Calculated properties

MACE-MPA-0 (machine-learned potential) gives Ni8GeSi7 (space group Pm) (+2% biaxial strain in the (100) plane) a total energy per atom referenced to zero strain of 6.836 meV/atom and a mean in-plane normal stress in the tension-positive convention of 4.298 GPa.

MACE-MPA-0 (machine-learned potential) predicts that NbTiPb2O6 (space group P4/mmm, tetragonal) (biaxial ε∥ = -2.25%, (001) plane) has a total energy per atom referenced to zero strain of 12.81 meV/atom and a mean in-plane normal stress in the tension-positive convention of -7.205 GPa.